According to DFT (PBEsol), Cu2ZnPbSe4 in I-4 (at 2 GPa) (remark: without LO-TO splitting) has a highest-frequency Γ mode without LO–TO splitting of 221 cm^-1. At the r2SCAN+D3(BJ) level, BeCdGeSO3 in P1 (remark: doubtful) shows a mh* (harmonic average over directions) of 2.001 m_0. At the vdW-DF-cx level, hexagonal Sb2Te in P-3m1 shows a N(E) within ~0.2 eV of EF of 0.077 states/eV per atom. According to DFT (PBEsol), BaPbTe2 in R3m has an electron effective mass of 0.21 m_0. According to DFT (PBEsol), Ti3VCN in Imm2 has a formation energy from the elements of -0.98 eV atom⁻¹. At the HSE06+D3(BJ) level, InSb in P4/nmm (on the lattice of InBi) (remark: doubtful) shows a N(E) within ~0.2 eV of EF of 0.167 states/eV per atom and an avg. Fermi velocity vF of 6.721 10⁵ m/s. Experiment gives GeBi2Te4 (R-3m) at ambient pressure a band gap of 0.18 eV. At the MS-PBEl level, GeBi2Te4 in R-3m (at 1.5 GPa) shows a calculated minimum direct energy gap of 0.501 eV. At the DFT (r2SCAN) level, Cd6MgTe7 in R3m shows a formation energy from the elements of -0.64 eV atom⁻¹. At the DFT (PBEsol) level, Rb2AuF5 in P4/mmm (cell parameters taken from Rb2CuF5) shows a N(E) within ~0.2 eV of EF of 0.590 states/eV per atom. At the r2SCAN+D3(BJ)-ATM level, MgSb2 in Pna21 (remark: doubtful: it includes the strain energy of another functional's geometry) shows a formation energy from the elements of -0.19 eV atom⁻¹. According to DFT-LDA, Au2AgNiIn2 in C2 has a N(E) within ~0.2 eV of EF of 0.448 states/eV per atom. At the r2SCAN+SOC level, MnP-type nickel monogermanide (-0.8% (010) biaxial strain) shows a calculated band gap of 0.00 eV.